crystal	space group	system	method	remark	result
Pt12Pd3Ga	P4/mmm	neutral Pt vacancy (site 4 of 5), 32-atom cell, from the pure elements	PBEsol	-	energy of formation 1.07 eV
Ti2HfMoC4	C2/m	(010) surface, 7.7 Å film	r²SCAN	-	surface formation energy 3.33 J/m²
ordered GaP0.5Sb0.5	I-42d, no. 122	Ge-on-P substitution, 1 out of 10	SCAN+rVV10	doubtful: it includes the strain energy of another functional's geometry	substitution energy E_sub 1.21 eV
MoReS4	Pc, no. 7	isolated sheet, 1-layer	optB88-vdW	-	ΔH_f -0.74 eV per atom
PdTe5	P2/m, no. 10	Mn-on-Pd substitution, 1 out of 4	r2SCAN+rVV10	-	density of states N(E) averaged over approximately E_F ± 0.4 eV 0.397 states/eV per atom; degree of spin polarisation around E_F 9.53 %; net μ_spin per cell 3.607 μB; maximum local spin moment 3.972 μB
Na2PdH4	I4/mmm	-	HISS	-	calculated minimum direct band gap 3.999 eV
Ta2NbGa2	P4/mbm	-	HSE06	doubtful: it includes the strain energy of another functional's geometry	ΔH_f -0.40 eV per atom
YCoAl5	P4/mmm, no. 123	neutral Y monovacancy, 28-atom supercell, referenced to the pure elements	PBEsol	-	energy of formation 3.02 eV
Pd6Au5Al(001) slab	Immm, no. 71	18.7 Å thick film	r²SCAN	-	density of states N(E) averaged over approximately E_F ± 0.2 eV 0.301 states/eV per atom
open-framework silicon (Si24)	-	F at a substitutional site (site 2 of 3), 1 out of 36	SevenNet-l3i5 (machine-learned potential)	-	substitution energy E_sub -1.39 eV
ordered Ba0.75Ca0.25(11-20) slab	P-6m2, no. 187	6.3 Å thick film	vdW-DF3-opt2	-	calculated band-gap energy 0.00 eV
CrB-type yttrium monosilicide	-	Zr-on-Y substitution, 1 out of 16	r2SCAN+SOC	-	density of states N(E) averaged over approximately E_F ± 0.4 eV 0.484 states/eV per atom